Relaxed structures from a DFT study of B on Al's site at the As core of the 90° Shockley partial in AlAs (F-43m)

They can include metastable forms and reference structures, such as a clean host or a free molecule. Learned potentials proposed many of the starting structures, and made any amorphous part.

The defect in the dipole's cell (Al287As288B, charge -3, net moment 1 μB), relaxed in r2SCAN:
576
Lattice="19.6482 -19.728 0.0167 22.0094 19.728 -0.0284 0 0 16.0645" pbc="T T T"
As 20.445 -16.861 0.026
Al 22.739 -16.034 0.022
As 22.639 -13.572 0.01
Al 18.03 -12.731 0.01
As 11.011 -10.251 0.009
As 17.996 -10.264 0.005
Al 8.61 -6.138 0.012
As 29.491 -3.82 0.003
As 8.516 -3.68 0.018
As 22.796 -3.716 0.003
As 36.24 -3.726 -0.002
Al 3.815 -2.879 0.016
Al 18.212 -2.865 0.004
Al 31.735 -2.922 -0.004
Al 25.108 -2.822 0.002
As 25.76 -0.478 0.01
As 31.586 -0.45 -0.008
As 18.582 -0.423 -0.002
As 38.26 -0.416 -0.005
Al 1.136 0.409 0.048
Al 7.935 0.396 0.042
Al 20.916 0.408 -0.004
Al 35.932 0.427 -0.006
As 21.217 2.867 -0.004
As 35.517 2.882 -0.01
Al 23.568 3.68 -0.006
Al 37.834 3.713 -0.011
Al 16.691 3.77 -0.005
As 23.651 6.148 -0.009
As 30.727 6.112 -0.016
As 16.752 6.213 -0.011
Al 25.995 6.938 -0.012
Al 19.051 7.014 -0.009
Al 33.045 6.99 -0.016
As 26.01 9.414 -0.013
As 19.058 9.466 -0.013
Al 21.364 10.279 -0.013
Al 28.334 10.256 -0.015
As 21.314 12.737 -0.013
As 28.298 12.727 -0.017
Al 23.625 13.553 -0.014
As 23.516 16.012 -0.015
Al 18.866 16.849 -0.018
As 3.468 -0.428 0.089
Al 13.97 0.625 0.253
Al 11.65 0.61 1.363
As 12.256 -3.581 1.86
Al 24.429 0.349 1.887
As 10.974 2.938 1.921
As 16.982 -16.848 2.038
Al 19.291 -16.029 2.035
As 19.181 -13.566 2.023
As 26.073 -13.532 1.992
Al 14.54 -12.719 2.024
Al 21.489 -12.749 2.018
As 21.451 -10.29 2.013
As 28.339 -10.275 1.991
As 14.507 -10.244 2.012
Al 23.757 -9.464 2.011
Al 30.647 -9.486 1.988
Al 9.837 -9.415 2.024
Al 16.838 -9.431 2.016
As 30.615 -7.055 1.96
As 16.874 -6.965 2.018
As 23.779 -7.014 2.011
As 9.844 -6.918 2.018
Al 19.215 -6.156 2.008
Al 26.087 -6.209 2.009
Al 32.91 -6.249 1.985
Al 12.194 -6.067 1.953
As 26.139 -3.766 2.012
As 32.868 -3.811 1.97
As 5.032 -3.688 2.031
As 19.331 -3.696 2.02
Al 21.675 -2.865 2.001
Al 35.103 -2.893 2.013
Al 14.698 -2.813 1.988
As 22.033 -0.421 2
As 34.893 -0.428 2.031
Al 17.54 0.414 2.03
Al 32.599 0.435 1.962
Al 39.33 0.421 2.023
As 24.742 2.821 1.971
As 4.238 2.859 2.01
As 17.773 2.877 2.002
As 32.013 2.853 2.025
Al 27.144 3.562 1.951
Al 6.497 3.749 1.967
Al 20.084 3.704 2.001
Al 34.339 3.701 2.021
Al 13.234 3.819 1.961
As 27.18 6.067 1.967
As 20.18 6.168 1.999
As 34.23 6.172 1.999
As 13.287 6.26 1.98
Al 29.512 6.935 1.98
Al 8.72 7.015 1.955
Al 15.598 7.011 1.993
Al 22.499 6.983 1.995
As 22.52 9.449 1.996
As 29.524 9.429 1.987
As 15.594 9.454 1.986
Al 17.891 10.278 1.99
Al 24.845 10.262 1.992
As 17.826 12.729 1.978
As 24.806 12.731 1.997
Al 20.127 13.553 1.987
Al 27.128 13.573 1.997
As 20.027 16.009 1.99
Al 22.316 16.839 1.991
As 22.008 19.296 2.005
Al 28.454 -3.045 2.068
Al 7.356 -2.804 2.062
As 15.264 -0.416 2.063
Al 4.659 0.412 2.074
As 7.039 -0.353 2.187
As 29.011 -0.647 2.335
As 31.233 -0.651 3.637
As 11.794 -0.391 3.676
Al 11.199 -2.765 3.929
As 20.45 -16.866 4.042
Al 22.747 -16.039 4.037
As 15.696 -13.57 4.034
As 22.635 -13.581 4.026
Al 24.932 -12.754 4.017
Al 18.014 -12.747 4.034
As 10.998 -10.286 4.029
As 17.986 -10.281 4.024
As 24.885 -10.304 4.017
Al 20.306 -9.461 4.022
Al 27.187 -9.502 4.007
Al 13.322 -9.411 4.016
As 27.179 -7.069 4.017
As 20.343 -7.001 4.02
As 13.343 -6.917 3.994
Al 29.492 -6.343 4.035
Al 22.658 -6.167 4.018
Al 15.704 -6.127 4.027
Al 8.683 -6.025 4.03
As 15.796 -3.658 4.037
As 22.772 -3.711 4.019
As 36.248 -3.737 4.013
As 8.713 -3.506 4.04
Al 31.721 -3.058 3.971
Al 3.786 -2.889 4.029
Al 18.18 -2.856 4.023
Al 25.095 -2.886 4.024
As 3.449 -0.435 4.03
As 25.386 -0.434 3.999
As 38.242 -0.425 4.034
Al 1.121 0.403 4.032
Al 14.087 0.405 4.036
Al 20.907 0.411 4.016
As 28.24 2.809 4.014
As 35.498 2.833 4.032
As 14.323 2.885 3.96
As 21.226 2.866 4.001
As 7.575 3.006 4
Al 30.659 3.589 4
Al 16.626 3.701 3.998
Al 23.575 3.674 3.975
Al 37.808 3.688 4.029
Al 9.873 3.785 3.952
As 23.665 6.146 3.991
As 30.664 6.085 3.991
As 9.864 6.228 3.956
As 16.716 6.163 4.002
Al 26.008 6.944 3.974
Al 33.006 6.943 4.009
Al 12.157 7.034 3.995
Al 19.023 6.986 4.003
As 19.035 9.447 4.001
As 26.033 9.43 3.989
As 12.141 9.468 3.995
Al 14.448 10.253 3.995
Al 21.346 10.266 4.001
Al 28.361 10.29 3.994
As 14.405 12.688 3.985
As 21.287 12.725 4.001
As 28.36 12.784 3.996
Al 16.686 13.546 3.997
Al 23.602 13.541 3.999
As 23.491 16.001 4.001
Al 18.866 16.848 4.002
As 29.485 -3.938 4.063
As 18.561 -0.412 4.078
Al 27.703 0.386 4.108
Al 35.878 0.363 4.121
Al 8.057 0.607 4.279
Al 10.376 0.604 5.388
Al 31.107 0.31 5.947
As 10.992 2.938 5.938
As 19.178 -13.574 6.042
As 26.068 -13.538 6.038
Al 14.473 -12.788 6.033
Al 21.487 -12.752 6.036
As 14.476 -10.297 6.019
As 21.449 -10.29 6.032
As 28.338 -10.291 6.012
Al 16.812 -9.467 6.029
Al 23.756 -9.459 6.022
Al 30.647 -9.505 6.037
Al 9.832 -9.423 6.033
As 16.864 -6.998 6.025
As 23.78 -7.004 6.028
As 9.841 -6.926 6.034
Al 32.907 -6.253 6.014
Al 19.203 -6.176 6.032
Al 26.09 -6.194 6.023
Al 12.188 -6.071 6.02
As 32.887 -3.826 5.978
As 5.008 -3.72 6.025
As 19.319 -3.716 6.024
As 26.165 -3.741 6.036
As 12.245 -3.581 6.023
Al 21.658 -2.881 6.026
Al 28.474 -2.946 6.046
Al 35.117 -2.852 6.016
Al 7.319 -2.823 6.03
As 34.611 -0.479 6.007
As 21.988 -0.431 6.028
Al 24.303 0.418 6.01
As 31.764 2.727 6.015
As 4.227 2.86 6.033
As 17.75 2.871 6.011
As 24.683 2.865 6.012
Al 34.201 3.526 6.026
Al 6.496 3.742 6.034
Al 20.074 3.69 6.004
Al 27.051 3.668 6.01
Al 13.273 3.751 5.982
As 34.151 6.047 6.014
As 27.143 6.138 6.008
As 13.285 6.209 6.003
As 20.176 6.156 6.006
Al 29.494 6.937 6.004
Al 8.719 6.999 5.976
Al 15.59 7.001 6.011
Al 22.499 6.97 6
As 22.517 9.435 6.003
As 29.517 9.43 6.005
As 15.587 9.451 6.012
Al 24.841 10.247 5.998
Al 17.888 10.274 6.012
As 17.82 12.725 6.02
As 24.795 12.713 6
Al 20.124 13.551 6.015
Al 27.115 13.551 5.998
As 20.023 16.006 6.014
Al 22.315 16.838 6.016
As 22.04 19.3 6.031
As 16.983 -16.866 6.06
Al 19.287 -16.038 6.052
As 30.624 -7.085 6.077
Al 14.657 -2.793 6.062
As 28.743 -0.492 6.099
As 6.76 -0.422 6.107
Al 4.485 0.397 6.073
Al 17.37 0.422 6.071
Al 39.333 0.398 6.052
As 14.983 -0.344 6.183
As 10.231 -0.41 7.685
Al 10.835 -2.793 7.937
As 15.671 -13.589 8.043
As 22.641 -13.574 8.043
Al 17.996 -12.756 8.045
Al 24.926 -12.713 8.031
As 10.986 -10.304 8.042
As 17.976 -10.287 8.041
As 24.891 -10.269 8.031
Al 13.317 -9.453 8.028
Al 20.301 -9.463 8.041
Al 27.2 -9.477 8.019
As 13.362 -6.972 8.006
As 20.35 -7 8.048
As 27.2 -7.037 8.026
Al 15.711 -6.158 8.032
Al 8.608 -6.139 8.043
As 29.54 -3.841 8.033
As 15.838 -3.698 8.028
As 22.758 -3.716 8.044
As 36.221 -3.746 8.034
Al 31.828 -3.051 8.028
Al 3.813 -2.884 8.048
Al 18.198 -2.874 8.036
Al 25.076 -2.884 8.038
As 31.993 -0.64 8.013
As 18.562 -0.429 8.029
As 25.333 -0.43 8.045
As 38.167 -0.433 8.03
Al 35.742 0.277 8.031
Al 20.882 0.418 8.027
Al 27.655 0.374 8.049
As 28.168 2.813 8.036
As 35.448 2.773 8.024
As 7.641 2.871 8.015
As 21.198 2.871 8.026
As 14.414 3.022 8.011
Al 30.575 3.573 8.029
Al 23.537 3.693 8.026
Al 37.761 3.664 8.023
Al 9.893 3.766 7.952
Al 16.7 3.769 8.025
As 30.639 6.073 8.022
As 9.862 6.209 7.98
As 16.756 6.214 8.019
As 23.643 6.155 8.022
Al 32.983 6.917 8.019
Al 12.155 7.021 8.019
Al 19.058 7.009 8.021
Al 25.978 6.963 8.022
As 26.003 9.431 8.018
As 12.131 9.467 8.046
As 19.058 9.462 8.017
Al 14.436 10.259 8.023
Al 21.368 10.27 8.018
Al 28.333 10.253 8.017
As 14.353 12.698 8.05
As 21.312 12.728 8.015
As 28.298 12.724 8.013
Al 16.652 13.543 8.033
Al 23.624 13.542 8.016
As 23.514 16.002 8.017
Al 18.838 16.845 8.016
As 20.453 -16.868 8.058
Al 22.743 -16.036 8.054
Al 29.503 -6.267 8.111
Al 22.679 -6.175 8.054
As 8.517 -3.681 8.05
As 3.469 -0.433 8.123
Al 1.137 0.402 8.079
Al 7.939 0.394 8.075
Al 13.98 0.623 8.283
Al 11.658 0.606 9.395
As 12.255 -3.585 9.891
As 16.983 -16.862 10.046
As 19.182 -13.568 10.048
As 26.077 -13.53 10.023
Al 14.473 -12.788 10.05
Al 21.492 -12.744 10.048
As 14.475 -10.296 10.043
As 21.462 -10.283 10.045
As 28.34 -10.285 10.02
Al 16.81 -9.461 10.049
Al 23.771 -9.45 10.046
As 9.841 -6.923 10.047
Al 12.19 -6.072 9.982
As 26.175 -3.742 10.033
Al 14.697 -2.817 10.021
As 28.766 -0.546 9.969
Al 39.31 0.4 10.018
As 31.768 2.711 10.035
As 4.243 2.86 10.04
As 10.979 2.933 9.954
As 17.779 2.874 10.037
As 24.674 2.866 10.047
Al 34.203 3.521 10.023
Al 6.501 3.75 9.999
Al 13.244 3.802 9.998
As 34.152 6.044 10.023
As 27.14 6.138 10.039
As 13.302 6.238 10.028
As 20.185 6.164 10.035
Al 29.492 6.937 10.037
Al 8.724 7.008 9.987
Al 15.607 7.01 10.027
Al 22.506 6.977 10.043
As 22.524 9.443 10.033
As 29.516 9.429 10.027
As 15.601 9.455 10.025
Al 17.899 10.273 10.027
Al 24.847 10.258 10.037
As 17.841 12.722 10.023
As 24.808 12.727 10.031
Al 20.137 13.551 10.021
Al 27.129 13.57 10.029
As 20.023 16.004 10.017
Al 22.312 16.837 10.019
As 22 19.293 10.029
Al 19.287 -16.031 10.055
Al 30.625 -9.45 10.077
Al 9.831 -9.423 10.051
As 16.853 -6.988 10.053
As 23.837 -6.998 10.064
Al 19.192 -6.169 10.05
Al 26.167 -6.193 10.069
Al 32.848 -6.247 10.104
As 32.889 -3.822 10.08
As 5.033 -3.691 10.062
As 19.308 -3.705 10.058
Al 28.504 -3.02 10.062
Al 21.648 -2.871 10.053
Al 7.356 -2.805 10.093
Al 35.121 -2.847 10.051
As 34.617 -0.475 10.062
As 15.27 -0.42 10.099
As 21.942 -0.417 10.065
Al 31.127 0.284 10.102
Al 4.663 0.412 10.103
Al 17.547 0.411 10.075
Al 24.274 0.42 10.067
Al 20.09 3.701 10.051
Al 27.044 3.668 10.051
As 7.041 -0.354 10.219
As 30.505 -7.001 10.261
As 11.795 -0.393 11.708
Al 27.712 0.365 11.937
Al 35.886 0.361 11.945
Al 24.956 -12.717 12.045
As 24.936 -10.253 12.044
Al 13.319 -9.412 12.041
Al 27.25 -9.434 12.032
As 20.353 -6.997 12.05
As 27.456 -6.974 12.035
As 13.338 -6.918 12.023
B 29.487 -6.301 12.022
Al 22.673 -6.165 12.047
As 29.499 -4.181 12.018
As 22.774 -3.708 12.049
As 36.254 -3.738 12.049
Al 25.099 -2.885 12.04
Al 11.198 -2.766 11.96
As 38.248 -0.424 12.046
Al 1.126 0.412 12.047
As 28.241 2.794 12.036
As 35.503 2.832 12.017
As 14.33 2.871 11.995
As 7.575 3.006 12.033
Al 30.658 3.582 12.042
Al 16.63 3.695 12.034
Al 37.811 3.69 12.019
Al 9.875 3.781 11.984
As 30.663 6.079 12.047
As 9.867 6.225 11.988
As 16.724 6.156 12.033
Al 33.004 6.94 12.025
Al 12.161 7.022 12.03
Al 19.029 6.982 12.04
As 19.045 9.442 12.035
As 26.032 9.434 12.047
As 12.152 9.453 12.032
Al 14.454 10.25 12.036
Al 21.353 10.265 12.037
Al 28.36 10.292 12.036
As 14.422 12.685 12.042
As 21.301 12.725 12.032
As 28.36 12.785 12.031
Al 16.699 13.546 12.035
Al 23.612 13.543 12.033
As 23.494 16.003 12.03
Al 18.872 16.849 12.03
As 20.46 -16.855 12.061
Al 22.758 -16.023 12.063
As 15.698 -13.569 12.051
As 22.657 -13.558 12.053
Al 18.017 -12.744 12.054
As 10.996 -10.288 12.053
As 17.99 -10.279 12.051
Al 20.311 -9.457 12.05
Al 15.697 -6.126 12.059
Al 8.682 -6.024 12.059
As 15.793 -3.657 12.072
As 8.713 -3.506 12.071
Al 31.696 -3.138 12.091
Al 3.788 -2.887 12.058
Al 18.176 -2.853 12.067
As 3.452 -0.432 12.057
As 18.56 -0.409 12.135
As 25.388 -0.433 12.062
Al 14.09 0.396 12.071
Al 20.906 0.415 12.118
As 21.224 2.87 12.065
Al 23.573 3.677 12.086
As 23.664 6.149 12.056
Al 26.005 6.95 12.069
Al 8.057 0.606 12.311
As 31.229 -0.72 12.401
Al 10.375 0.601 13.42
As 29.011 -0.713 13.691
As 30.497 -6.973 13.818
As 28.34 -10.283 14.042
As 14.505 -10.248 14.046
Al 23.771 -9.453 14.045
Al 30.619 -9.428 14.005
As 23.833 -7.005 14.029
Al 26.161 -6.204 14.007
Al 32.849 -6.247 14.017
Al 28.474 -3.122 13.969
Al 35.109 -2.896 14.045
As 34.89 -0.433 14.026
Al 39.361 0.423 14.047
As 32.011 2.829 14.009
As 10.99 2.935 13.971
Al 13.273 3.739 14.012
Al 34.334 3.692 14.022
As 13.293 6.192 14.027
As 20.173 6.159 14.049
As 34.226 6.165 14.035
Al 8.723 7.005 14.005
Al 15.596 6.99 14.039
As 15.602 9.436 14.039
As 22.517 9.442 14.044
As 29.522 9.431 14.043
Al 17.897 10.271 14.043
Al 24.84 10.254 14.046
As 17.847 12.724 14.043
As 24.797 12.72 14.04
Al 20.143 13.556 14.043
Al 27.117 13.555 14.033
As 20.035 16.013 14.042
Al 22.326 16.846 14.043
As 16.991 -16.847 14.066
Al 19.299 -16.028 14.071
As 19.189 -13.563 14.064
As 26.071 -13.529 14.068
Al 14.536 -12.723 14.057
Al 21.498 -12.744 14.062
As 21.463 -10.283 14.057
Al 9.836 -9.416 14.059
Al 16.838 -9.438 14.058
As 16.877 -6.975 14.053
As 9.841 -6.92 14.064
Al 19.214 -6.16 14.058
Al 12.189 -6.066 14.051
As 26.14 -3.763 14.052
As 32.875 -3.815 14.094
As 5.008 -3.716 14.057
As 19.338 -3.703 14.057
As 12.244 -3.577 14.055
Al 21.681 -2.865 14.07
Al 7.32 -2.821 14.062
Al 14.656 -2.792 14.099
As 6.758 -0.42 14.138
As 22.076 -0.427 14.09
Al 4.483 0.403 14.102
Al 17.364 0.423 14.119
Al 32.589 0.402 14.071
As 24.748 2.825 14.084
As 4.225 2.867 14.064
As 17.747 2.872 14.052
Al 27.146 3.567 14.091
Al 6.495 3.749 14.064
Al 20.069 3.693 14.058
As 27.18 6.071 14.072
Al 29.511 6.938 14.055
Al 22.494 6.977 14.051
As 22.056 19.309 14.051
As 14.979 -0.344 14.223
Al 24.457 0.351 14.184
As 10.226 -0.41 15.718
Al 27.2 -9.473 16.049
As 13.375 -6.945 16.038
Al 29.494 -6.251 15.978
Al 22.697 -6.168 16.048
Al 10.834 -2.792 15.971
Al 29.212 0.29 16.042
As 28.484 2.709 16.049
As 7.637 2.874 16.045
As 14.407 3.023 16.047
Al 30.814 3.625 16.047
Al 9.89 3.77 15.983
As 9.859 6.214 16.01
Al 12.15 7.032 16.017
As 12.125 9.484 16.002
Al 14.441 10.244 16.037
As 14.37 12.68 16.009
Al 16.661 13.547 16.031
As 15.711 -13.544 16.073
Al 24.926 -12.712 16.064
As 24.891 -10.269 16.062
Al 13.344 -9.418 16.059
Al 20.318 -9.45 16.066
As 20.367 -6.989 16.061
As 27.196 -7.035 16.056
Al 15.726 -6.141 16.063
As 15.849 -3.684 16.062
